WMo2 intermetallic (P-3m1) by r2SCAN meta-GGA => density of states N(E) averaged over approximately EF ± 0.2 eV 0.495 states/eV per atom, Fermi-surface average of vF 8.231 10⁵ m/s
1T-PtSe2 (P-3m1) by PBE+D3(BJ) => density of states N(E) averaged over approximately EF ± 0.2 eV 0.240 states/eV per atom
(100) yttrium tetraboride surface (P4/mbm), 3.5 Å thick by r2SCAN meta-GGA => density of states N(E) averaged over approximately EF ± 0.2 eV 0.296 states/eV per atom
potassium sodium germanide (KNaGe7) (P3m1), (11-20) facet, 12.6 Å thick by GGA-PBE => density of states N(E) averaged over approximately EF ± 0.2 eV 0.259 states/eV per atom
titanium tantalum oxide (TiTaO4) (I4_1md), (110) facet, 4.7 Å thick by PW91 => density of states N(E) averaged over approximately EF ± 0.2 eV 0.409 states/eV per atom, spin polarisation near the Fermi level 92.48 %, largest on-site spin moment 0.663 Bohr magnetons
(0001) hcp elemental silver surface (P6_3/mmc), 7.0 Å thick by PBE+D3(BJ) (remark: doubtful) => density of states N(E) averaged over approximately EF ± 0.2 eV 0.301 states/eV per atom
platinum palladium silicide (PtPdSi) (C2/m), (100) facet, 6.5 Å thick by r2SCAN meta-GGA => density of states N(E) averaged over approximately EF ± 0.2 eV 0.250 states/eV per atom
SnGeO4, (100)-oriented film, ~10 Å thick ({110} of the parent tetragonal lattice), outermost O replaced by Te by GGA-PBEsol (remark: doubtful) => density of states N(E) averaged over approximately EF ± 0.2 eV 0.118 states/eV per atom
RuO2, (100) film, about 11 Å thick, with Se for the outermost O by RPBE => density of states N(E) averaged over approximately EF ± 0.2 eV 0.497 states/eV per atom
(100) FeB-type titanium monosilicide surface, 6.5 Å thick by GGA-PBEsol (remark: doubtful) => density of states N(E) averaged over approximately EF ± 0.2 eV 0.582 states/eV per atom
niobium tungsten carbide (NbWC2) (P4/mmm), (110) facet, 8.8 Å thick by GGA-PBEsol => density of states N(E) averaged over approximately EF ± 0.2 eV 0.529 states/eV per atom
PtCu intermetallic (P4mm), (110) facet, 5.8 Å thick by DFT-LDA => density of states N(E) averaged over approximately EF ± 0.2 eV 0.933 states/eV per atom
1T-tantalum diselenide (P-3m1), 2D sheet, 2 ML by optB88-vdW => density of states N(E) averaged over approximately EF ± 0.2 eV 0.587 states/eV per atom
ZrSnSe4 (P2/m) by PBE+D3(BJ) => density of states N(E) averaged over approximately EF ± 0.2 eV 0.233 states/eV per atom
Pb3Sn intermetallic, (0001)-oriented film, approximately 11 Å thick by DFT-LDA => density of states N(E) averaged over approximately EF ± 0.2 eV 0.556 states/eV per atom
vanadium tantalum carbide (VTaC2) (P4/mmm), (110) facet, 8.7 Å thick by GGA-PBE => density of states N(E) averaged over approximately EF ± 0.2 eV 0.542 states/eV per atom
(001) orthorhombic perovskite SRO surface, 5.5 Å thick by PBE+rVV10L => density of states N(E) averaged over approximately EF ± 0.2 eV 0.855 states/eV per atom
MnFeP2S6 (C2) by rev-vdW-DF2 => density of states N(E) averaged over approximately EF ± 0.2 eV 0.716 states/eV per atom, spin polarisation near the Fermi level -3.73 %, largest on-site spin moment 3.862 Bohr magnetons
(101) YB2C2 surface (P4/mbm), 10.2 Å thick by r2SCAN meta-GGA => density of states N(E) averaged over approximately EF ± 0.2 eV 0.184 states/eV per atom
IrPtGeSi (P2_1/m) by DFT-LDA => density of states N(E) averaged over approximately EF ± 0.2 eV 0.154 states/eV per atom
yttrium aluminum silicide (YAlSi) (Cmcm), (100) facet, 6.0 Å thick by AM05 => density of states N(E) averaged over approximately EF ± 0.2 eV 0.442 states/eV per atom
NbMo intermetallic (Cmmm), (010) facet, 9.1 Å thick by DFT-LDA => density of states N(E) averaged over approximately EF ± 0.2 eV 0.987 states/eV per atom
tungsten molybdenum silicide (WMoSi4) (C2/m), (100) facet, 15.6 Å thick by DFT-LDA => density of states N(E) averaged over approximately EF ± 0.2 eV 0.309 states/eV per atom
(001) Pt2Mo-type VNi2 surface, 7.5 Å thick by PW91 => density of states N(E) averaged over approximately EF ± 0.2 eV 1.415 states/eV per atom